First-principles data

zinc-blende SiGe (F-43m), Y on Si's site, an ordered alloy, net spin 1 μB at charge 0 and 0 μB at charge -1 by HSE06 hybrid DFT (remark: such values missed their lab check) -> emission FWHM at 0 K for electron capture in charge state 0 0.08 eV, emission linewidth at 0 K for hole capture by the -1 charge state 0.10 eV
aqueous conversion of Zr(OH)<sub>4</sub>(H<sub>2</sub>O)<sub>2</sub>, CH<sub>3</sub>O<sub>3</sub>S⁻ and H⁺ into Zr(CH<sub>3</sub>O<sub>3</sub>S)(OH)<sub>3</sub>(H<sub>2</sub>O)<sub>2</sub> plus H<sub>2</sub>O, ligand, in any protonation state: methanesulfonate by ωB97M-V/SMD//B3LYP-D4 with 12 explicit outer waters plus a DLPNO-CCSD(T) correction found without them (remark: not checked against measurements, and ωB97M-V/SMD's mean absolute error on binding constants is 1.8 log units) -> log K at 25 °C 5.4
ordered Sc<sub>0.125</sub>Al<sub>0.875</sub>N (Cm, #8), aluminum-site zirconium, alloy with ordered site occupancy, 2a crystallographic site with 4 adjacent nitrogen atoms, 1.91 Å away on average by r2SCAN meta-GGA -> nearest-neighbor Zr-N distance (charge state 0) 2.06 Å, magnitude of the Zr displacement from its lattice site for defect charge 0 0.16 Å
an isolated pair of neutral Sr and Lu atoms, lowest electronic state found, spin-unrestricted by scalar-relativistic CCSD(T) (remark: unlike r2SCAN's) -> net number of unpaired spins at a separation of 0.6 Å 1, net number of unpaired spins at a separation of 0.7 Å 1
carbon–bromine neutral-atom pair in isolation, lowest-energy state found, with respect to the isolated atoms by scalar-relativistic PBE0 (remark: not checked against measurements) -> interaction potential at an internuclear distance of 0.9 Å 63.08 eV, interaction potential at an internuclear distance of 1 Å 36.89 eV, interaction potential at an internuclear distance of 1.1 Å 20.34 eV, interaction potential at an internuclear distance of 1.2 Å 10.11 eV, interaction potential at an internuclear distance of 1.3 Å 3.899 eV, interaction potential at an internuclear distance of 1.4 Å 0.215 eV
(2×2)-O_hcp/Ru(0001) at θ_O = 0.25, Br atom (bonded to Hf, and to Ru of the surface) of intact adsorbed HfBr4, surface coverage 0.99 nm⁻² by PBEsol ΔSCF on r2SCAN+rVV10 geometries (remark: its lab check passed, but had no case like this; partly dissociated, with a bond stretched by over 18%; a bond of the surface opens) -> Fermi-referenced Br 3d5/2 XPS binding energy calibrated to a single measured peak 69.07 eV
Ruddlesden-Popper form of Ba<sub>2</sub>SnO<sub>4</sub>, sp. gr. I4/mmm, zero external stress, indexed on the ideal Ruddlesden-Popper cell, b ≥ a by PBEsol on r2SCAN+rVV10 geometries (remark: not checked against measurements) -> mean O Born charge Z* parallel to a -2.41 e, average Born effective charge of O along the b axis -2.41 e, average Born effective charge of O along the c axis -2.37 e
amorphous SiO<sub>2</sub> surface with an OH density of 4.1 nm⁻², reaction O-H* + butanal → O-(butanal·H)*, in-plane cell area 1.45 nm² by r2SCAN+rVV10 (remark: not checked against measurements; one patch of a glass that a learned potential made; the slab has a lower form) -> reaction energy to the adsorbed products, relative to the separated reactants -0.78 eV
otherwise H-passivated 4H-SiC (000-1) surface, reaction H(g) + F* → HF(g) (abstraction by a radical) at a surface C atom, H adsorbed on a neighboring C atom, simulation cell of 0.98 nm² by transition-state theory on HSE06-D3(BJ)//r2SCAN+rVV10 with a ωB97M-V cluster correction (remark: r2SCAN+rVV10 missed its lab check on barriers) -> log10 of the gas-surface reaction rate per available site (s⁻¹) at a reactant partial pressure of 1 Torr and 1100 °C 3.3, log10 of the gas-surface reaction rate per available site (s⁻¹) at a reactant partial pressure of 1 Torr and 1350 °C 3.8, log10 of the gas-surface reaction rate per available site (s⁻¹) at a reactant partial pressure of 1 Torr and 1600 °C 4.1
amorphous indium zinc oxide (1:2 In:Zn) with one O replaced by N, site: O, original coordination: 2 Zn (1.95, 2.03 Å) + 2 In (2.12, 2.51 Å), Fermi level: CBM, reference states: ½N<sub>2</sub> and ½O<sub>2</sub> by HISS (remark: a learned potential made the glass; not checked against measurements, and a related check on crystals missed; one site in one model; includes a lasting rearrangement of the glass) -> E<sub>form</sub>, charge state +1 6.00 eV
perovskite-type SrTiO<sub>3</sub>, (111) film at 0% biaxial strain, space group Cc, pseudocubic axes a ≤ b ≤ c by DFT (PBEsol) (remark: the same calculation in PBEsol on the r2SCAN+rVV10 structure missed its lab check; its symmetry isn't settled) -> ε<sub>∞</sub> along a 6.15, ε<sub>∞</sub> along b 6.18, ε<sub>∞</sub> along c 6.16
As⁺ + SH + 2e⁻ product channel in the electron ionization of gas-phase As(SH) by PBE0-D3(BJ)//ωB97X-D3(BJ) (remark: not checked against measurements; an atom's spin-orbit lowering may be too small) -> thermochemical threshold E<sub>th</sub>(0 K) 12.41 eV
xenon–tantalum neutral-atom pair in isolation, spin-polarized (unrestricted), lowest state found by scalar-relativistic r2SCAN (remark: spin-contaminated, so the true ground state's may differ) -> net number of unpaired spins at a separation of 0.5 Å 1
a free-standing (111) film of 5 cation layers cut from polar orthorhombic (Pca21) HfO2, polar axis c, with 1 × (NH2⁻ added on the positive face and H⁺ added on the negative face) per 45 Å² cell by one-shot HSE06 on r2SCAN+rVV10 orbitals and geometries (remark: not checked against measurements; sensitive to the arrangement of H; the k-mesh can miss a band edge) -> electron affinity (EA) based on the bulk conduction band edge, on the face with positive polarisation charge 1.19 eV, EA (bulk band edge, negative polar face) 1.04 eV
H-transfer step from adsorbed SiHN(CH<sub>3</sub>)<sub>2</sub> to the Mo(321) surface, SiHN(CH<sub>3</sub>)<sub>2</sub>* → SiN(CH<sub>3</sub>)<sub>2</sub>* + H* by r2SCAN+rVV10//rev-vdW-DF2 (remark: the same calculation in rev-vdW-DF2 missed its lab check) -> forward activation barrier from the adsorbed reactant 0.08 eV
amorphous In-Ga-Zn oxide (In:Ga:Zn = 3:1:2), O atom (bonded to 3 In and 1 Zn; 3.45 Å from the defect) at interstitial H (charge +1; as a hydroxyl; nearest metals In at 2.6 Å, In at 2.6 Å, In at 2.7 Å, In at 3.1 Å and In at 3.3 Å) by HSE06 on r2SCAN geometries (remark: such values missed their lab check; a learned potential made the glass) -> electric quadrupole coupling constant C_Q of the O-17 nucleus 0.65 MHz
reaction Ta(HN(CH3)2)(N(CH3)2)2(NH2)* → Ta(N(CH3)2)2(NH2)* + HN(CH3)2* on N-terminated ε-TaN(10-11) by harmonic transition-state theory on rev-vdW-DF2 (remark: this method missed its lab check on barriers) -> log10(k<sub>f</sub>/s⁻¹) at 200 °C 9.1, log10(k<sub>f</sub>/s⁻¹) at 300 °C 9.8, log10(k<sub>f</sub>/s⁻¹) at 400 °C 10.4, log10 of the backward rate constant in site⁻¹ s⁻¹ at 300 °C and unit coverages -2.4
AlF<sub>3</sub>/α-AlF<sub>3</sub>(01-12) with one AlF<sub>3</sub> unit added, reaction Al* + 3 F* + 3 Zn(C2H5)2(g) → Al(C2H5)3(g) + 3 ZnF(C2H5)(g) at the added Al atom (originally bonded to 5 F), 1.92 nm² slab cell by HSE06-D3(BJ)//r2SCAN+rVV10 (remark: r2SCAN+rVV10 missed its lab check on which materials etch) -> overall reaction energy per atom removed 5.41 eV
TiN (100), bare, reaction CH3S* → CH3* + S* at a full inhibitor layer of methanethiol (bound by MeSH → CH3S* + ½ H2; 6.2 per nm²), in-plane cell area 1.78 nm² by rev-vdW-DF2//r2SCAN+rVV10 (remark: r2SCAN+rVV10 missed its lab check on layers' densities and losses; the products may lie far above their lowest places) -> ΔE<sub>r</sub> (products adsorbed on the surface) 1.14 eV
aqueous cleavage of the Si-N bond of Si(OH)2-NH in the ring Si(OH)2NH(SiH2NH)3 (a cluster model of silicon nitride) by F⁻, associative pathway, 3 additional explicit waters, etchant concentration 1 mol/L by LC-ωPBE-D3(BJ)/SMD//B3LYP-D4 (remark: this method missed its lab check) -> TS3 free energy vs. free reactants (H transfer with Si-N bond rupture, 25 °C) 77.0 kJ mol⁻¹, relative Gibbs energy of the post-reaction complex (25 °C, separated reactants as zero) 13.4 kJ mol⁻¹
Nb in place of one Si atom 0.3 Å below the Ni/Si-terminated NiSi(111) surface, axes b < a < c, Nb relaxes off the site by rev-vdW-DF2 -> vertical offset of Nb above the highest atoms of the clean substrate -0.18 Å, off-site displacement of Nb 0.84 Å, r(Nb–nearest Ni) 2.39 Å, r(Nb–nearest Si) 2.65 Å, Bader effective charge of Nb 1.02 e, largest atomic displacement in the host lattice 0.33 Å
free-standing (110) slab of monoclinic (P21/c) Hf<sub>0.5</sub>Zr<sub>0.5</sub>O<sub>2</sub> with 8 cation layers, alternating Hf/Zr layers, coverage of 4 H<sub>2</sub>O per 38 Å² surface cell on each side by one-shot HSE06 on r2SCAN+rVV10 orbitals and geometries (remark: not checked against measurements) -> energy above the monoclinic bulk (space group P21/c), with H<sub>2</sub>O referenced to the free molecule at 0 K -137.4 meV per cation, bulk energy of the parent phase with respect to monoclinic P21/c bulk 0.1 meV per cation
niobium trialuminide (NbAl<sub>3</sub>) (I4/mmm, #139), hydrogen interstitial, H<sub>2</sub> partial pressure of 1 bar, provided no compound precipitates by PBEsol on rescaled r2SCAN geometries (remark: not checked against measurements) -> log₁₀ solubility of H (H/host atomic ratio) at 100 °C -8.2, log₁₀ solubility of H (H/host atomic ratio) at 400 °C -6.1, log₁₀ solubility of H (H/host atomic ratio) at 800 °C -5.2
an extra H atom in amorphous W2N, in one cell, at the most stable site, with nearby atoms W 1.94, W 1.96, W 1.98 Å away by r2SCAN meta-GGA (remark: a learned potential made the glass) -> QTAIM charge on H -0.43 e, approximate partial molar volume of hydrogen (per atom) 0.8 Å^3, maximum host-atom displacement (N atom) 0.09 Å
an O vacancy near the interface of monoclinic HfO2(001) on amorphous SiO2, 1.5 Å into the monoclinic HfO2 from interface 1, total charge 0, reaction: the O vacancy + H2 → 2 H on its cations by HSE06 + transition-state theory with a kT/h prefactor (remark: one path at one site in one model; the H2 is bound to the site; not checked against measurements) -> log10(k<sub>rev</sub>/s⁻¹) with zero-point energy correction at 125 °C -5.0, log10(k<sub>rev</sub>/s⁻¹) with zero-point energy correction at 400 °C 2.5
B<sub>2</sub>OsW<sub>2</sub> (Pnnm, #58), r2SCAN-relaxed structure, c < a < b by DFT (PBEsol) -> specific Sharvin conductance, (111) plane 0.615 ×10¹⁵ S/m²
CaGe<sub>2</sub>Zn<sub>2</sub> (I4/mmm, #139), r2SCAN-relaxed structure by LAK -> average carrier speed at the Fermi level 7.91 ×10⁵ m/s
Ge(110) slab with H atoms on the remaining surface sites, band of the umbrella of SiH3 bonded to Ge (one mode per cell) at the reacting site before the step SiH3* → SiH* + H2(g) (at two bonded surface atoms (Ge-SiH3 and Ge-H)), 1.4 nm² per periodic cell by DFT (PBEsol) (remark: not checked against measurements) -> infrared intensity per cell for polarization perpendicular to the surface 84 km/mol
gas-phase reaction Cr(CO)4 → Cr(CO)3 + CO by a collision-limit estimate on ωB97M-V//PBE0-D3(BJ) (remark: not checked against measurements; unsure, as CCSD(T) disagrees; a ground state's spin is unsure) -> log10 k<sub>∞</sub> (s⁻¹), upper bound, 200 °C 6.2, log10 k<sub>∞</sub> (s⁻¹), upper bound, 300 °C 8.6, log10 k<sub>∞</sub> (s⁻¹), upper bound, 400 °C 10.2
LaF3(0001), ligand transfer F* + Al(CH3)3 → CH3* + AlF(CH3)2, which hands CH3 to a top La atom (originally bonded to 9 F), 1.33 nm² cell by transition-state theory on HSE06-D3(BJ)//r2SCAN+rVV10 (remark: r2SCAN+rVV10 missed its lab check on barriers; a higher saddle may lie on the way; a lower path may exist; the products lie above the transition state) -> base-10 logarithm of the forward rate per unoccupied site in s⁻¹, from the gas at 1 Torr, 350 °C -1.9, log10 k<sub>ads</sub>→TS (s⁻¹) at 150 °C, adsorbed state as reactant -7.3, log10 k<sub>ads</sub>→TS (s⁻¹) at 250 °C, adsorbed state as reactant -3.6, log10 k<sub>ads</sub>→TS (s⁻¹) at 350 °C, adsorbed state as reactant -1.1
zinc-blende gallium arsenide (F-43m, #216), gallium-site tantalum by r2SCAN with HSE06 band edges -> zero-phonon line for electron capture in charge state +1 0.82 eV, relaxation energy for electron capture in charge state +1 0.12 eV, average phonon energy for electron capture in charge state +1 25 meV, lower-bound estimate of the Huang–Rhys parameter S for electron trapping in charge state +1 4.6, classical barrier for nonradiative electron capture in the +1 charge state 1.04 eV, emission FWHM at 300 K for electron capture in charge state +1 0.19 eV
β-silicon nitride (P6<sub>3</sub>/m, #176), nitrogen-site oxygen next to silicon-site carbon, charge -2, spin 1/2, on the N site with 3 Si at a mean 1.74 Å, about C1 symmetry, nucleus: Si with 4 N at 1.72 to 1.74 Å, 2.51 Å from the atom with the most spin by HSE06 hybrid DFT (remark: the isotropic part lacks core polarization) -> ²⁹Si isotropic hyperfine coupling constant -10.3 MHz, anisotropic HF interaction constant b for ²⁹Si (defined by A∥ = a + 2b) -0.95 MHz